When the aluminum gallium arsenide AlGa3As4 (space group Pm-3m) is calculated with SCAN (remark: doubtful), the DOS within ~0.4 eV of E_F is 0.453 states/eV per atom.
When fluorite-type CuAl2 is calculated with r2SCAN meta-GGA, the DOS within ~0.4 eV of E_F is 0.269 states/eV per atom.
We ran r2SCAN meta-GGA on neutral antisite aluminum on the copper sublattice in Al-Cu compound AlCu (space group C2/m) (calculated in a cell of 36 atoms) (remark: doubtful) and found that its DOS within ~0.4 eV of E_F is 0.316 states/eV per atom.
When substitutional nitrogen on the carbon site in Ti2CO (space group R-3m) (1 of 7 replaced) is calculated with DFT (PBE), the DOS within ~0.4 eV of E_F is 0.397 states/eV per atom.